{"formula": "monoclinic In3Se2S2", "sg": "C2/m", "case": "-4.5% (001) biaxial strain, out-of-plane dimension fixed", "xc": "r²SCAN", "density of states N(E) averaged over approximately E_F ± 0.2 eV [states/eV per atom]": 0.170, "energy relative to the unstrained structure [meV per atom]": 43.10, "average in-plane normal stress (+ tensile, − compressive) [GPa]": -7.245}
{"formula": "hexagonal GaPtSc", "sg": "P-62m", "xc": "r²SCAN", "density of states N(E) averaged over approximately E_F ± 0.2 eV [states/eV per atom]": 0.604}
{"formula": "Ti5Mo", "sg": "Cmmm", "xc": "LDA (VWN)", "density of states N(E) averaged over approximately E_F ± 0.2 eV [states/eV per atom]": 1.466}
{"formula": "SrCaAu2Zn", "sg": "Imm2", "case": "-1% uniaxial strain along [001]", "xc": "r2SCAN-L", "density of states N(E) averaged over approximately E_F ± 0.2 eV [states/eV per atom]": 0.444}
{"formula": "CuRh3Al4", "sg": "Pmmm", "xc": "OFR2", "density of states N(E) averaged over approximately E_F ± 0.2 eV [states/eV per atom]": 0.388}
{"formula": "ZrCdCu", "sg": "P-6m2", "xc": "AM05+SOC", "density of states N(E) averaged over approximately E_F ± 0.2 eV [states/eV per atom]": 0.556, "average electron speed at the Fermi level [10⁵ m/s]": 4.279}
{"formula": "tetragonal PtFeSrP2", "sg": "I-4m2", "xc": "r²SCAN", "density of states N(E) averaged over approximately E_F ± 0.2 eV [states/eV per atom]": 0.486}
{"formula": "V4Mo2N3", "sg": "C2", "xc": "LDA", "density of states N(E) averaged over approximately E_F ± 0.2 eV [states/eV per atom]": 0.792}
{"formula": "BaSr", "sg": "Fd-3m", "xc": "r²SCAN", "density of states N(E) averaged over approximately E_F ± 0.2 eV [states/eV per atom]": 1.519, "average electron speed at the Fermi level [10⁵ m/s]": 2.388, "bulk resistivity × MFP, directional mean [10⁻¹⁶ Ω m²]": 47.34}
{"formula": "tetragonal NiRuHfSi2", "sg": "I-4m2", "xc": "PBEsol+SOC", "density of states N(E) averaged over approximately E_F ± 0.2 eV [states/eV per atom]": 0.459}
{"formula": "hexagonal RhRu3", "sg": "P6_3/mmc", "xc": "r2SCAN+SOC", "density of states N(E) averaged over approximately E_F ± 0.2 eV [states/eV per atom]": 0.854}
{"formula": "cubic InCoPdSc", "sg": "F-43m", "xc": "WC", "density of states N(E) averaged over approximately E_F ± 0.2 eV [states/eV per atom]": 0.524, "average electron speed at the Fermi level [10⁵ m/s]": 4.285, "electron spin polarization in an energy window around E_F [%]": 2.54, "largest atomic spin magnetic moment [μB]": 0.960}